Calculated properties

Task: estimate the HSE06 result for a defect pair of a substitutional C impurity at the O site and a substitutional Y impurity at the Zr site in monoclinic zirconium oxide [P2_1/c, No. 14] (charge +2, spin 1/2, on the O site with 3 Zr at a mean 2.09 Å, about C1 symmetry, nucleus: Y with 6 O at 2.15 to 2.30 Å and 1 C at 2.67 Å, part of the defect, 2.67 Å from the atom with the most spin) (remark: the isotropic part lacks core polarization).
Answer: ⁸⁹Y HFC principal value (smallest in magnitude) 1.39 MHz, yttrium-89 principal hyperfine coupling of intermediate magnitude 1.89 MHz and ⁸⁹Y principal hyperfine coupling constant (largest in magnitude) 2.29 MHz